First-principles data

We ran PBEsol on diffusion of the pair of substitutional P and a vacancy on Si sites along the Σ11 (113)[1-10] symmetric tilt grain boundary in fluorite CoSi2 (remark: not checked against measurements) and found that its segregation energy from the same defect in bulk CoSi2 (negative if bound) is -1.60 eV. When a Mn dopant on a Ti site in rutile TiO2 in P4_2/mnm (charge -2, spin 5/2, about D2h symmetry, nucleus: Mn with 6 O at 2.07 to 2.11 Å, part of the defect and with the most spin) is calculated with DD-PBE0 on HSE06 geometries (remark: transition-metal guests' couplings missed their lab check; the orbital term is left out, and may be large), the isotropic ⁵⁵Mn hyperfine coupling a is -143 MHz and the axial ⁵⁵Mn hyperfine coupling b (A∥ = a + 2b) is 0.92 MHz. We ran PBEsol on rescaled r2SCAN geometries on a suspended (001)-oriented film, 2.93 nm in thickness, of TaAs in I4_1md (20 atomic layers, unlike faces with the top one Ta-terminated) and found that its density of states at the Fermi level is 0.277 states/(eV atom). When an O atom (bonded to 2 In and 1 Ga; 3.63 Å from the defect) at an O vacancy holding one H (charge +1; as H on metal; the missing O was bonded to 4 In; nearest metals In at 2.0 Å, In at 2.2 Å, In at 2.4 Å, In at 2.6 Å and In at 3.3 Å) in amorphous indium-gallium oxide (3:1 In:Ga) is calculated with r²SCAN (remark: such values missed their lab check; a learned potential made the glass), the quadrupole coupling C_Q of ¹⁷O is 4.67 MHz and the field-gradient asymmetry η is 0.79. We ran PBEsol on r2SCAN geometries on Pd_Ta substitutional defect in amorphous Cu50Ta50 (mean over sites) (remark: not checked against measurements; a learned potential made the glass; only 2 sites gave a value) and found that its substitution energy (against bulk Pd and bulk Ta) is -0.45 eV. We ran transition-state theory on PBE0-D3(BJ) on the gas-phase reaction Rh(acnac)3 + NH3 → Rh(NH2)(acnac)2 + Hacnac (acnac: 4-methylamino-3-penten-2-onato) (remark: not checked against measurements; the saddle lies below the separated products; the barrier from the reactants' complex may be much higher) and found that its log10 of the rate per molecule in s⁻¹ under 100 Pa of the co-reactant (300 °C) is -2.3. When an As dangling bond (backed by one As, one Ga and one In) with added O near the interface of Al2O3 on As-terminated In0.5Ga0.5As(001) (0.9 Å into the In0.5Ga0.5As from interface 1, the upper As-terminated (001) face of In0.5Ga0.5As against Al2O3) is calculated with HSE06 (remark: one site in one model; the passivant doesn't stay bonded at the defect; the defect moves or rebonds away from this site), the net spin moment (charge state -2) is 1 μB, the length of the O atom's shortest bond, to Al (charge state -2) is 1.776 Å, the intrinsic atomic orbital (IAO) charge of the O atom (charge state -2) is -0.91 e and the largest Hirshfeld spin of one atom, on As (charge state -2) is 0.57 μB. We ran HSE06 on an O vacancy next to 2 substitutional N on 2 neighboring O sites, near the interface of amorphous Al2O3 on amorphous InGaZnO4 (0.6 Å into the amorphous Al2O3 from interface 1) (remark: one site in one model; one charge is only metastable; involves a charge at which two N have bonded as N2 or its anion; a nearby site is lower; a lower state of another sort isn't counted; the defect moves or rebonds away from this site; includes a wider rearrangement of the stack; an unsure charge correction; this method missed its lab check) and found that its transition level above valence band of amorphous InGaZnO4 (+5/+4) is 2.65 eV.